Task: estimate the r2SCAN+SOC result for Sc3Rh2Pt in P4/mmm (remark: doubtful).
Answer: electronic DOS in a window of about ±0.2 eV centered on the Fermi energy 0.427 states/eV per atom

Q: What does DFT (PBEsol) give for TiMoNiRu5 in Pmm2 (lattice parameters set to TiMoNiAl5 values)?
A: The electronic DOS in a window of about ±0.2 eV centered on the Fermi energy is 0.960 states/eV per atom.

Q: What does DFT (PBEsol) give for BaRhWO6 in P312?
A: The electronic DOS in a window of about ±0.2 eV centered on the Fermi energy is 0.531 states/eV per atom, the spin polarization near EF is -78.63 % and the highest spin magnetic moment among all atomic sites is 0.587 Bohr magnetons.

Task: estimate the PBEsol+SOC result for Zr2InB in R-3m.
Answer: electronic DOS in a window of about ±0.2 eV centered on the Fermi energy 0.599 states/eV per atom and average vF 4.046 10⁵ m/s

Q: What does optB88-vdW give for TaVS2Se2 in R3m?
A: The electronic DOS in a window of about ±0.2 eV centered on the Fermi energy is 0.654 states/eV per atom, the spin polarization near EF is -26.13 % and the highest spin magnetic moment among all atomic sites is 0.902 Bohr magnetons.

Q: What does DFT (PBEsol) give for La2Li3AlSn4 in P-4m2?
A: The electronic DOS in a window of about ±0.2 eV centered on the Fermi energy is 0.139 states/eV per atom.

Task: estimate the r2SCAN meta-GGA result for RhPdAs in P4/nmm ([100] axis strained uniaxially by -0.8%).
Answer: electronic DOS in a window of about ±0.2 eV centered on the Fermi energy 0.144 states/eV per atom, energy difference ΔE with respect to the unstrained lattice 0.378 meV/atom and σ_uniaxial (tensile > 0) -1.042 GPa

Q: What does HSE06 hybrid DFT give for Ba2Cu4Sn3Bi in P-4m2 (+1% biaxial strain in the (100) plane) (remark: doubtful)?
A: The electronic DOS in a window of about ±0.2 eV centered on the Fermi energy is 0.449 states/eV per atom.